DFT results

Formula  Symmetry  experiment  Method  Remark  E_form [eV/atom]
ZrS₂ (zirconium disulfide)  P6₃mc  ZrS2 (P-3m1): formation enthalpy -135.3 kcal/mol (298 K)  PET-OMAD-S (machine-learned potential)  doubtful: it includes the strain energy of another functional's geometry  -1.59
Au5CuSn6  P-3m1  -  r²SCAN  doubtful: it includes the strain energy of another functional's geometry  -0.12
Co2GeSi  P21  -  PBE  doubtful: it includes the strain energy of another functional's geometry  -0.27
HfGeSi4N8  I-4  -  PBE  -  -0.84